compound  space group  case  functional  remark  result
Nb2Ta2As7P  #1  -  DFT-HSE06  doubtful: it includes the strain energy of another functional's geometry  formation energy referenced to the Cm phases of TaNbAs4 and TaNbP4 7.847 meV per atom
NiCo3Fe3  #1  Cu-on-Co substitution (next to 4 Co, 6 Fe and 4 Ni), 1 in every 12 substituted  DFT-PBEsol  -  a 2.422 Å; cell parameter along the b axis 3.948 Å; c lattice constant 8.239 Å; average nearest-neighbor distance at the 14-coordinate dopant site 2.586 Å; change in average atomic volume 0.219 %
MoTaN  #129  Cd-on-Ta substitution, 1 in every 8 substituted  PET-MAD-S 1.6 (machine-learned potential)  -  substitution energy 3.39 eV
Ni5Ti  -  thin film exposing the (010) face, t ≈ 10 Å, outermost Ni atoms replaced with Pd  BEEF-vdW  -  electronic DOS in a window of about ±0.2 eV centered on the Fermi energy 0.699 states/eV per atom
Pd6CuGa5  P2/m  (001) surface, 12.3 Å film  DFT-r2SCAN  -  mean nearest-neighbor separation 2.580 Å; slab thickness between the outermost nuclei 10.84 Å; minimum interatomic distance 2.543 Å
Bi2MgF12  #2  O-on-F substitution (site 4 of 6), 1 in every 24 substituted  vdW-DF  doubtful: it includes the strain energy of another functional's geometry  substitution energy 3.20 eV
Ag3Al5  P2/m  neutral Al vacancy (next to 5 Ag and 7 Al), 32-atom cell, Ag-rich  DFT (LDA)  doubtful: it includes the strain energy of another functional's geometry  E_form 0.94 eV
kesterite ZnCu2GeTe4  -  -  TPSSh  doubtful  calculated max. energy gap near EF 0.390 eV